Calculated properties

Crystal	Case	Method	Remark	Core-level Cu 2p3/2 binding energy (from the Fermi level, calibrated to one measured line) [eV]	Core-level Cu 2p3/2 binding-energy shift (relative to the substrate's own line) [eV]	Initial-state part of the Cu 2p3/2 shift (relative to the substrate's own line) [eV]	Final-state (screening) part of the Cu 2p3/2 shift (relative to the substrate's own line) [eV]
clean Cu(111)	surface Cu atom (bonded to 9 Cu, and to O of the adsorbate; 0.1 Å above the adsorbate-free surface's top heavy atom; one of 7 alike) beside the adsorbed product of the step RuO4 → RuO3* + O*, coverage = 1.14/nm2	r2SCAN ΔSCF on r2SCAN+rVV10 geometries	its lab check passed, but had no case like this; the product may have lower forms	932.37	-0.44	-0.23	-0.21